| Formula | Case | Theory | Remark | Gibbs free energy increase at 25 °C between the two points that define the ωB97M-V barrier [kJ mol⁻¹] |
|---|---|---|---|---|
| Si-O bond breaking by acid hydrolysis (H₃O⁺, aqueous) in the Si(CH₃)₃-OH cluster model of a low-dielectric-constant organosilicate | direct reaction in 1 M etchant without forming an adduct, 3 extra explicit solvent waters | B3LYP-D4/C-PCM | this method missed its lab check; a lower path may exist; probably too high, as the hydronium must stay beside the bond | 74.0 |
| aqueous InF₂(H₂O)-NHIn(OH)₂(H₂O) + OH⁻ reaction (In–N cleavage, InN cluster model) | 3 more waters included explicitly, 1 mol dm⁻³ etchant, proceeds by hydrolysis | B3LYP-D4/C-PCM | this method missed its lab check; the metal has fewer neighbors than in many solids, so may react far more easily than its film; the metal may hold too few waters; ωB97M-V's barriers on metals are below measured ones; forms with a further bridge, which can be much lower, were left out | 65.2 |
| aqueous Si(OSiH₃)(OH)₂-OSiH₃ + HF₂⁻ reaction (Si–O cleavage, SiO₂ cluster model) | 2 additional explicit water molecules, 1 M etchant, associative mechanism | B3LYP-D4/C-PCM | this method missed its lab check | 53.9 |
| the aqueous cleavage of the Si-O bond of Si(OH)3-OHf(OH)3 (a cluster model of a silicate of Hf) by H3PO4 | 3 further explicit waters, etchant at 1 mol/L, associative path | B3LYP-D4/C-PCM | this method missed its lab check; the metal has fewer neighbors than in many solids, so may react far more easily than its film; the metal may hold too few waters; forms with a further bridge, which can be much lower, were left out | 86.3 |
| breaking by OH⁻ in the presence of N(CH₃)₄⁺, in water, of the Si-Si bond of an edge SiH₂-Si on a ten-atom silicon cage capped with H (a (100)-face cluster model of silicon) | 3 more waters included explicitly, 1 mol dm⁻³ etchant with its components already associated, proceeds associatively | B3LYP-D4/C-PCM | this method missed its lab check | 59.2 |
| OH⁻-induced Si–Si bond breaking in SiH(OSiH₃)₂–SiH₃ in water (cluster model for native silicon oxide) | 3 additional explicit water molecules, 1 M etchant, associative mechanism | B3LYP-D4/C-PCM | this method missed its lab check | 44.4 |
| breaking by OH⁻ in the presence of N(CH₃)₄⁺, in water, of the Si-Si bond of an edge Si(OH)F-Si on a ten-atom silicon cage capped with H (a (100)-face cluster model of silicon) | 3 more waters included explicitly, 1 mol dm⁻³ etchant with its components already associated, proceeds associatively | B3LYP-D4/C-PCM | this method missed its lab check | 63.4 |
| neutral Si–N hydrolysis of Si(OH)₃-NHSiH₃ (Si3N4 cluster model) in water | pure water, 4 explicit water molecules added, via the associative pathway | B3LYP-D4/C-PCM | this method missed its lab check; ωB97M-V's Si-N barriers are far below those from measured etch rates | 90.2 |
| wet-etch reaction in which aqueous HF₂⁻ breaks the Si-Si bond of silicon modeled as a Si(SiH₃)(OH)₂-SiH₃ cluster | no further explicit waters, etchant at 1 mol/L, associative path | B3LYP-D4/C-PCM | this method missed its lab check; with so few waters the barrier may be far off | 60.0 |